{"compound": "double perovskite Ca2TiSiO6", "system": "ε_[001] = +2.4%, uniaxial", "method": "PBE", "D_calc [g/cc]": 3.949, "mean nearest-neighbor separation [Å]": 1.978, "shortest Ti–neighbor distance in the first coordination shell [Å]": 1.938, "longest Ti bond length in the first coordination shell [Å]": 1.993, "mean transverse normal strain [%]": -0.616}
{"compound": "InBPAs", "space_group": "Pmm2", "method": "PBEsol", "D_calc [g/cc]": 5.132, "mean nearest-neighbor separation [Å]": 2.196, "cell length a [Å]": 3.582, "unit-cell parameter b [Å]": 3.694, "cell parameter along the c axis [Å]": 5.662, "⟨d⟩ from the B site to its 4 NNs [Å]": 2.113}
{"compound": "Hf3Cu", "space_group": "#221", "method": "r2SCAN", "D_calc [g/cc]": 12.98, "cell length a [Å]": 4.247}
{"compound": "bixbyite In2O3", "space_group": "Ia-3", "system": "-3% biaxial strain in the (001) plane", "method": "r2SCAN", "D_calc [g/cc]": 7.218, "mean nearest-neighbor separation [Å]": 2.120, "shortest In–neighbor distance in the first coordination shell [Å]": 2.112, "longest In bond length in the first coordination shell [Å]": 2.227, "lattice strain perpendicular to the (001) planes [%]": 2.959, "expt.": "unstrained In2O3 (cubic, Ia-3): density = 7.12 g/cm³"}
{"compound": "LiC", "space_group": "#194", "method": "PBEsol", "D_calc [g/cc]": 1.436, "mean nearest-neighbor separation [Å]": 1.960, "cell length a [Å]": 3.593, "cell parameter along the c axis [Å]": 3.920, "shortest Li–X distance (X any atom) [Å]": 1.960, "expt.": "LiC (orthorhombic, Immm): density = 1.3 g/cm³"}
{"compound": "BaAl2RuO6", "space_group": "#155", "method": "PBEsol", "D_calc [g/cc]": 5.885, "mean nearest-neighbor separation [Å]": 1.936, "cell length a [Å]": 5.297, "cell parameter along the c axis [Å]": 13.53, "⟨d⟩ from the Ru site to its 3 NNs [Å]": 1.946}
{"compound": "CsTlF2", "space_group": "P4/mmm", "method": "PBEsol", "D_calc [g/cc]": 6.552, "mean nearest-neighbor separation [Å]": 2.869, "cell length a [Å]": 4.072, "cell parameter along the c axis [Å]": 5.737, "⟨d⟩ from the Tl site to its 6 NNs [Å]": 2.876}
{"compound": "Rb3NbSe4", "space_group": "#121", "method": "PBE", "D_calc [g/cc]": 2.945, "mean nearest-neighbor separation [Å]": 2.796, "cell length a [Å]": 7.381, "cell parameter along the c axis [Å]": 13.77, "⟨d⟩ from the Nb site to its 4 NNs [Å]": 2.417}
{"compound": "L11 NiCu", "method": "PBEsol", "D_calc [g/cc]": 9.424, "mean nearest-neighbor separation [Å]": 2.473, "cell length a [Å]": 2.473, "cell parameter along the c axis [Å]": 12.20, "shortest Ni–X distance (X any atom) [Å]": 2.473}
{"compound": "TiF3 (titanium trifluoride)", "space_group": "#221", "method": "PBEsol", "D_calc [g/cc]": 2.938, "mean nearest-neighbor separation [Å]": 1.950, "cell length a [Å]": 3.899, "⟨d⟩ from the Ti site to its 6 NNs [Å]": 1.950, "expt.": "TiF3 (hexagonal, R-3c): density = 2.98 g/cm³ (298 K)"}
{"compound": "Ga5SbP4As2", "space_group": "#8", "method": "PBEsol", "D_calc [g/cc]": 4.691, "mean nearest-neighbor separation [Å]": 2.387, "cell length a [Å]": 18.03, "unit-cell parameter b [Å]": 3.911, "cell parameter along the c axis [Å]": 7.857, "lattice parameter β (conventional cell) [°]": 108.1}
{"compound": "ordered In0.5Ga0.5Sb", "space_group": "#8", "system": "Cm-ordered, unlike-pair fraction 54%", "method": "PBEsol", "D_calc [g/cc]": 5.628, "mean nearest-neighbor separation [Å]": 2.691, "cell length a [Å]": 15.50, "unit-cell parameter b [Å]": 8.937, "cell parameter along the c axis [Å]": 7.735, "lattice parameter β (conventional cell) [°]": 109.5}
{"compound": "Ba2ZrTiO6", "space_group": "Fm-3m", "system": "-1% biaxial strain in the (001) plane", "method": "PBEsol", "D_calc [g/cc]": 6.360, "mean nearest-neighbor separation [Å]": 2.153, "shortest Zr–neighbor distance in the first coordination shell [Å]": 2.076, "longest Zr bond length in the first coordination shell [Å]": 2.104, "lattice strain perpendicular to the (001) planes [%]": 0.631}
{"compound": "In8Te3Se3S2", "space_group": "Pm", "method": "PBE+D3(BJ)", "D_calc [g/cc]": 5.394, "mean nearest-neighbor separation [Å]": 2.657, "cell length a [Å]": 7.073, "unit-cell parameter b [Å]": 4.112, "cell parameter along the c axis [Å]": 16.97, "lattice parameter β (conventional cell) [°]": 91.65}
{"compound": "Pb2TiNbSe6", "space_group": "#164", "method": "PBEsol", "D_calc [g/cc]": 7.151, "mean nearest-neighbor separation [Å]": 2.665, "cell length a [Å]": 6.901, "cell parameter along the c axis [Å]": 5.793, "⟨d⟩ from the Pb site to its 12 NNs [Å]": 3.465}
{"compound": "Ta3VS10", "space_group": "Amm2", "method": "PBEsol", "D_calc [g/cc]": 4.005, "mean nearest-neighbor separation [Å]": 2.234, "cell length a [Å]": 8.216, "unit-cell parameter b [Å]": 8.238, "cell parameter along the c axis [Å]": 11.20, "average distance from the S site to its first coordination shell [Å]": 2.319}
{"compound": "BaMoSb2", "space_group": "#139", "method": "PBEsol", "D_calc [g/cc]": 7.098, "mean nearest-neighbor separation [Å]": 2.978, "cell length a [Å]": 4.194, "cell parameter along the c axis [Å]": 25.37, "⟨d⟩ from the Mo site to its 8 NNs [Å]": 2.858}
{"compound": "K2AgCoF6", "space_group": "Fm-3m", "method": "PBE", "D_calc [g/cc]": 3.735, "mean nearest-neighbor separation [Å]": 2.213, "cell length a [Å]": 8.611, "⟨d⟩ from the Ag site to its 6 NNs [Å]": 2.352}
{"compound": "ScMn2AlAs", "space_group": "#107", "system": "antiferromagnetic order between adjacent (110) planes", "method": "PBEsol", "D_calc [g/cc]": 5.559, "mean nearest-neighbor separation [Å]": 2.491}
{"compound": "Co2Ag", "space_group": "#123", "method": "PBEsol", "D_calc [g/cc]": 7.800, "mean nearest-neighbor separation [Å]": 2.509, "cell length a [Å]": 4.271, "cell parameter along the c axis [Å]": 2.635, "⟨d⟩ from the Ag site to its 10 NNs [Å]": 2.534}
{"compound": "KPbCO3F", "space_group": "#187", "method": "PBE", "D_calc [g/cc]": 4.449, "mean nearest-neighbor separation [Å]": 1.863, "cell length a [Å]": 5.387, "cell parameter along the c axis [Å]": 4.832, "⟨d⟩ from the Pb site to its 2 NNs [Å]": 2.416}
{"compound": "PbCl2 (lead(II) chloride)", "space_group": "#164", "method": "rev-vdW-DF2", "D_calc [g/cc]": 5.005, "mean nearest-neighbor separation [Å]": 2.921, "cell length a [Å]": 4.342, "⟨d⟩ from the Cl site to its 3 NNs [Å]": 2.921, "expt.": "PbCl2 (cotunnite, Pnma): density = 5.906 g/cm³ (X-ray)"}
{"compound": "In2NSb", "space_group": "R-3m", "method": "PBE", "D_calc [g/cc]": 7.288, "mean nearest-neighbor separation [Å]": 2.647, "cell length a [Å]": 3.405, "cell parameter along the c axis [Å]": 24.87, "⟨d⟩ from the N site to its 6 NNs [Å]": 2.396}
{"compound": "CsNa2CuS2", "space_group": "#99", "method": "PBEsol", "D_calc [g/cc]": 3.070, "mean nearest-neighbor separation [Å]": 2.565, "cell length a [Å]": 4.902, "cell parameter along the c axis [Å]": 6.901, "average distance from the S site to its first coordination shell [Å]": 2.559}
{"compound": "ZnCl2 (zinc chloride)", "space_group": "#166", "method": "PBE+D3(BJ)", "D_calc [g/cc]": 3.549, "mean nearest-neighbor separation [Å]": 2.469, "cell length a [Å]": 3.554, "cell parameter along the c axis [Å]": 17.48, "⟨d⟩ from the Zn site to its 6 NNs [Å]": 2.469, "expt.": "ZnCl2 (tetragonal): density = 2.91 g/cm³ (298 K)"}
{"compound": "HfZr2TaO8", "space_group": "#38", "method": "r2SCAN", "D_calc [g/cc]": 8.388, "mean nearest-neighbor separation [Å]": 2.055, "cell length a [Å]": 3.586, "unit-cell parameter b [Å]": 7.159, "cell parameter along the c axis [Å]": 10.33, "⟨d⟩ from the Ta site to its 4 NNs [Å]": 2.028}
{"compound": "AlB5N4As2", "space_group": "#8", "method": "PBEsol", "D_calc [g/cc]": 3.287, "mean nearest-neighbor separation [Å]": 1.541, "cell length a [Å]": 14.43, "unit-cell parameter b [Å]": 2.804, "cell parameter along the c axis [Å]": 9.346, "lattice parameter β (conventional cell) [°]": 130.0}
{"compound": "Ga3SbN4", "space_group": "#215", "method": "PBEsol", "D_calc [g/cc]": 6.159, "mean nearest-neighbor separation [Å]": 2.016, "cell length a [Å]": 4.708, "⟨d⟩ from the Sb site to its 4 NNs [Å]": 2.205}
{"compound": "PbCd3S4", "space_group": "#160", "method": "PBEsol", "D_calc [g/cc]": 5.187, "mean nearest-neighbor separation [Å]": 2.560, "cell length a [Å]": 4.158, "cell parameter along the c axis [Å]": 43.15, "average distance from the S site to its first coordination shell [Å]": 2.579}
{"compound": "RuScAl2O6", "space_group": "#146", "method": "PBEsol", "D_calc [g/cc]": 5.046, "mean nearest-neighbor separation [Å]": 1.903, "cell length a [Å]": 5.023, "cell parameter along the c axis [Å]": 13.37, "⟨d⟩ from the Ru site to its 6 NNs [Å]": 2.050}
{"compound": "ordered Hg0.25Mg0.75S", "space_group": "#156", "method": "PBE", "D_calc [g/cc]": 3.475, "mean nearest-neighbor separation [Å]": 2.483, "cell length a [Å]": 4.100, "cell parameter along the c axis [Å]": 13.19, "⟨d⟩ from the Mg site to its 4 NNs [Å]": 2.477}
{"compound": "In4GaAs2P3", "space_group": "#119", "method": "PBE", "D_calc [g/cc]": 4.835, "mean nearest-neighbor separation [Å]": 2.562, "cell length a [Å]": 4.213, "cell parameter along the c axis [Å]": 29.86, "⟨d⟩ from the P site to its 4 NNs [Å]": 2.581}